Calculated properties

6H-carborundum (space group P6₃mc, no. 186), relaxed from P63mc polymorph 1 / vdW-DF-cx (remark: doubtful: it includes the strain energy of another functional's geometry) / energy difference ΔE with respect to the P3m1 phase -0.22 meV/atom
Mg3ZnO4 (space group P4/mmm) / GGA-PBEsol (remark: doubtful: it includes the strain energy of another functional's geometry) / energy difference ΔE with respect to the P3m1 phase -76.09 meV/atom